Computed values

compound & theory & result \\
\hline
hole-doped F/Si3/CH₃ (strain ε = +1.5%, p = 1.7×10¹³ cm⁻²) & r2SCAN & bandgap Stark shift 17 meV; gate bias -3.54 V; capacitance-equivalent thickness t_CET 1.80 nm \\
Cl/Si2Ge1/H (strain ε = −1.5%, hole concentration p = 8×10¹² cm⁻²) & LDA (rigid bands) & bandgap Stark shift -77 meV \\